Computed values

r2SCAN meta-GGA predicts that BiCd2AcO6 (R3) (biaxial ε∥ = -1.2%, (0001) plane) has a calculated smallest direct gap of 1.337 eV.
HSE06+BSE gives SiCl3 (R-3) (+2.25% shear deformation between [1-100] and [11-20]) an exciton binding energy (lowest direct state) of 2.078 eV, a lowest bright exciton energy of 4.442 eV and a refractive index at λ = 589 nm from the Bethe–Salpeter equation of 1.755.
PET-MAD-S 1.6 (machine-learned potential) gives AlAgClBr3 (P1) an E_f of -1.23 eV atom⁻¹.
HSE06 hybrid DFT gives wurtzite-stannite Cu2MgSiS4 (biaxial ε∥ = +0.75%, (100) plane) a d_max from Mg to its first coordination shell of 2.476 Å and a (100) out-of-plane strain of -0.676 %.
r2SCAN meta-GGA predicts that NiO (R3m) (remark: doubtful: two programs disagree under PBEsol) has an average DOS within approximately ±0.2 eV of the Fermi level of 0.286 states/eV per atom.
HSE06 hybrid DFT predicts that LuAsO3 (R3m) has a lattice constant a of 5.975 Å, a c-axis lattice parameter of 8.096 Å, a calculated density of 5.929 g/cm^3 and a mean nearest-neighbour (NN) spacing of 1.863 Å.
HSE06 hybrid DFT predicts that ordered Mg0.5Zn0.5HfPt2 (R-3m) has an average DOS within approximately ±0.2 eV of the Fermi level of 0.395 states/eV per atom.
PET-OMat-S (machine-learned potential) gives HgPb3Te4 (C2/c) (P1 ordering, 42% unlike pairs) a polycrystalline transverse sound velocity of 1.275 km/s and a Debye temperature from elastic constants of 128.6 K.